Calculated properties

## O-vacancy defect with NH added, near the a-SiO2/a-InGaZnO4 heterointerface, at a depth of 0.8 Å in amorphous InGaZnO4 from interface 1
r2SCAN meta-GGA results
remark: one site in one model; a lower structure may be missing; includes a wider rearrangement of the stack; not checked against measurements
EB vs. free NH radical, positive if bound, constant charge +2: 2.66 eV
binding energy with respect to a gas-phase NH radical (positive when bound) for EF at the valence band edge of amorphous InGaZnO4: 2.66 eV

## an O vacancy with added NH near the interface of amorphous HfO2 on amorphous InGa3Zn2O8, 0.7 Å into the amorphous InGa3Zn2O8 from interface 1
r2SCAN meta-GGA results
remark: one site in one model; not checked against measurements
EB vs. free NH radical, positive if bound, constant charge 0: 4.48 eV

## O-vacancy defect with NH added, near the a-Al2O3/a-InGaZnO4 heterointerface, at a depth of 0.2 Å in amorphous InGaZnO4 from interface 1
HSE06 hybrid DFT results
remark: one site in one model; not checked against measurements
EB vs. free NH radical, positive if bound, constant charge +1: 3.27 eV
EB vs. free NH radical, positive if bound, constant charge 0: 4.41 eV

## an O vacancy with added NH near the interface of amorphous HfO2 on amorphous InGaZn4O7, 0.6 Å into the amorphous InGaZn4O7 from interface 1
r2SCAN meta-GGA results
remark: one site in one model; a nearby site is lower; a lower state of another sort isn't counted; includes a wider rearrangement of the stack; a lower structure may be missing; the passivant doesn't stay bonded at the defect; not checked against measurements
EB vs. free NH radical, positive if bound, constant charge +2: 1.90 eV
binding energy with respect to a gas-phase NH radical (positive when bound) for EF at the valence band edge of amorphous InGaZn4O7: 3.40 eV

## O-vacancy defect with NH added, near the a-HfO2/a-In2O3 heterointerface, at a depth of 1.0 Å in amorphous HfO2 from interface 1
HSE06 hybrid DFT results
remark: one site in one model; the passivant doesn't stay bonded at the defect; not checked against measurements
EB vs. free NH radical, positive if bound, constant charge +1: 4.01 eV

## O vacancy with added NH near the interface of amorphous Al2O3 on bixbyite In2O3(001), at a depth of 0.1 Å in amorphous Al2O3 from interface 1
r2SCAN meta-GGA results
remark: one site in one model; a nearby site is lower; a lower state of another sort isn't counted; a lower structure may be missing; not checked against measurements
binding energy (positive if bound) relative to a free NH radical (Fermi level at the VBM of bixbyite In2O3): 0.95 eV
binding energy (positive if bound) relative to a free NH radical (Fermi level at mid-gap of bixbyite In2O3): 1.99 eV
binding energy (positive if bound) relative to a free NH radical (Fermi level at the CBM of bixbyite In2O3): 3.66 eV